Crystal	Functional	Remark	d_min(adatom–Pt) at the saddle point of the lowest-energy hopping path [angstrom]	Transition-state height above the clean surface's topmost atom, for the lowest-barrier hop [angstrom]	q_Bader(TS), lowest-barrier hop [e]	Magnitude of the adatom's Hirshfeld spin moment at the transition state of the lowest-barrier hop [μB]
single S atom adsorbed on Pt(111)	r²SCAN+rVV10	the program warned about an electronic state	2.21	1.60	-0.11	0.00